| crystal | symmetry | case | theory | result |
|---|---|---|---|---|
| Ga5Al3C6 | Pm | - | PET-OMat-S (machine-learned potential) | volume 12 Å³ per atom |
| Mn2YGe2 | Fmmm | - | PBEsol | net spin moment 0.8 μ_B/atom |
| ZrSe2 | R-3m | freestanding sheet, 4 layers | HSE06+D3 | cleavage energy E_cl 0.2 J m-2 |
| Ga5AlHf2 | Cmmm | - | HSE06 | near-Fermi-level density of states (DOS, window half-width ≈ 0.4 eV) 0.229 states/eV per atom |